## Ni1 O1 Zr3 (Cmcm, No. 63), biaxial ε∥ = -1%, (001) plane
r²SCAN results
longest distance from Ni to its first shell of neighbours: 2.641 Å
strain normal to the (001) plane: 0.748 %

## La2NiZn (Amm2)
r²SCAN results
longest distance from Ni to its first shell of neighbours: 3.178 Å